Calculated properties

According to PET-OMat-S (machine-learned potential), the (110) facet of cubic NaCaP (space group F-43m, #216) (thickness t = 14.2 Å) has a surface energy of 0.6 J/m².
At the PET-OMat-S (machine-learned potential) level, the (11-20) facet of rhombohedral Co<sub>2</sub>AgCu (space group R-3m, #166) (thickness t = 6.5 Å) shows a surface energy of 1.3 J/m².
According to PBEsol, the (101) facet of tetragonal Y<sub>3</sub>ScAg<sub>2</sub> (space group P4/mmm, #123) (thickness t = 17.0 Å) has a surface energy of 1.3 J/m².
According to PBEsol, the (001) facet of orthorhombic NbWB (space group Cmcm, #63) (thickness t = 4.7 Å) has a surface energy of 3.9 J/m².
At the HSEsol level, the (11-20) facet of hexagonal LaIrZn (space group P-6m2, #187) (thickness t = 8.6 Å) (remark: doubtful: it includes the strain energy of another functional's geometry) shows a surface energy of 1.1 J/m².
At the r2SCAN+rVV10 level, the (111) surface of Y3Al (space group Pm-3m) (5.4 Å film) (remark: doubtful: it includes the strain energy of another functional's geometry) shows a surface energy of 1.2 J/m².
According to r2SCAN, the (11-20) facet of trigonal SrAu<sub>2</sub>AgAl<sub>2</sub> (space group P-3m1, #164) (thickness t = 8.8 Å) has a surface energy of 1.0 J/m².
At the HSE06 level, the (100) facet of alpha-tungsten monoboride (thickness t = 6.2 Å) (remark: doubtful: it includes the strain energy of another functional's geometry) shows a surface energy of 4.0 J/m².
At the r2SCAN level, the (10-10) surface of La2Pd3Zn6 (space group P-62m) (6.6 Å film) shows a surface energy of 1.2 J/m².
At the LDA+U+SOC level, the (110) surface of Mg2Cr2O7 (space group C2/m) (4.9 Å film) (remark: doubtful: it includes the strain energy of another functional's geometry) shows a surface energy of 0.9 J/m².
According to r2SCAN, the (101) facet of tetragonal Mg<sub>2</sub>Pd (space group I4/mcm, #140) (thickness t = 4.2 Å) has a surface energy of 1.0 J/m².
At the SevenNet-l3i5 (machine-learned potential) level, the (100) facet of orthorhombic ordered Mg<sub>0.5</sub>Cd<sub>0.5</sub>S<sub>0.5</sub>Se<sub>0.5</sub> (space group Pmn2<sub>1</sub>, #31) (thickness t = 10.4 Å) shows a surface energy of 0.4 J/m².
According to mBEEF, the (110) facet of tetragonal VNi<sub>2</sub>Zn (space group P4/mmm, #123) (thickness t = 7.2 Å) (remark: doubtful: it includes the strain energy of another functional's geometry) has a surface energy of 2.3 J/m².
According to r2SCAN+SOC, the (110) surface of CdSnBi2 (space group I-42d) (4.7 Å film) (remark: doubtful: it includes the strain energy of another functional's geometry) has a surface energy of 0.3 J/m².
At the MACE-MPA-0 (machine-learned potential) level, the (100) surface of BaCaSb (space group P4/nmm) (12.3 Å film) shows a surface energy of 0.4 J/m².
According to PET-MAD-S 1.6 (machine-learned potential), the (110) facet of orthorhombic ordered InP<sub>0.5</sub>As<sub>0.5</sub> (space group Pmn2<sub>1</sub>, #31) (thickness t = 8.2 Å) has a surface energy of 0.9 J/m².
At the r2SCAN level, the (10-11) facet of rhombohedral Pt<sub>4</sub>Cu (space group R-3m, #166) (thickness t = 4.7 Å) (remark: doubtful: the cells may differ in a second way, such as a distortion that only some of them made, so their differences needn't come from the stated change) shows a surface energy of 1.9 J/m².
At the HISS level, the (110) facet of cubic SnPtGe (space group F-43m, #216) (thickness t = 11.0 Å) (remark: doubtful: it includes the strain energy of another functional's geometry) shows a surface energy of 0.8 J/m².
According to PBEsol, the (100) facet of tetragonal LaIrRhAs<sub>2</sub> (space group P4/nmm, #129) (thickness t = 4.3 Å) has a surface energy of 1.1 J/m².
At the r2SCAN level, the (001) facet of monoclinic Pt<sub>3</sub>AgCu<sub>8</sub> (space group C2/m, #12) (thickness t = 12.8 Å) (remark: doubtful: the cells may differ in a second way, such as a distortion that only some of them made, so their differences needn't come from the stated change) shows a surface energy of 1.6 J/m².
At the rev-vdW-DF2 level, the (10-10) facet of hexagonal MgLaPd (space group P-62m, #189) (thickness t = 19.8 Å) (remark: doubtful: it includes the strain energy of another functional's geometry) shows a surface energy of 1.1 J/m².
According to HSE06, the (100) facet of orthorhombic Zn<sub>3</sub>STe<sub>2</sub> (space group Imm2, #44) (thickness t = 12.4 Å) has a surface energy of 0.3 J/m².
At the HSE06 level, the (100) surface of BaRhIrSn2 (space group P4/nmm) (9.2 Å film) (remark: doubtful: it includes the strain energy of another functional's geometry) shows a surface energy of 0.9 J/m².
At the PET-OMat-S (machine-learned potential) level, the (110) surface of MoCu4 (space group I4/mmm) (7.2 Å film) shows a surface energy of 1.8 J/m².
According to HISS, the (11-20) facet of rhombohedral TaVCrC<sub>2</sub> (space group R3m, #160) (thickness t = 4.5 Å) (remark: doubtful: it includes the strain energy of another functional's geometry) has a surface energy of 3.3 J/m².
According to PBEsol, the (100) surface of Zr2PdSi2 (space group Immm) (3.8 Å film) has a surface energy of 2.3 J/m².
According to LDA, the (11-20) facet of rhombohedral TaCoNiSi<sub>3</sub> (space group R3m, #160) (thickness t = 7.7 Å) (remark: doubtful: it includes the strain energy of another functional's geometry) has a surface energy of 2.4 J/m².
According to HSEsol+SOC, the (110) facet of cubic HfZrMoZn (space group F-43m, #216) (thickness t = 4.7 Å) (remark: doubtful: it includes the strain energy of another functional's geometry) has a surface energy of 2.1 J/m².
According to r2SCAN, the (110) facet of orthorhombic La<sub>2</sub>OSe<sub>2</sub> (space group Cmc2<sub>1</sub>, #36) (thickness t = 12.0 Å) has a surface energy of 0.9 J/m².
At the vdW-DF2 level, the (110) facet of tetragonal Sr<sub>2</sub>Ca<sub>2</sub>In<sub>2</sub>N (space group I4<sub>1</sub>/amd, #141) (thickness t = 9.1 Å) (remark: doubtful: it includes the strain energy of another functional's geometry) shows a surface energy of 0.6 J/m².
At the HSE06 level, the (110) facet of tetragonal ordered Sc<sub>0.5</sub>In<sub>0.25</sub>Al<sub>0.25</sub>N (space group P4mm, #99) (thickness t = 11.1 Å) shows a surface energy of 0.9 J/m².
According to r2SCAN+rVV10, the (010) facet of honeycomb lithium iridate (thickness t = 12.6 Å) has a surface energy of 2.9 J/m².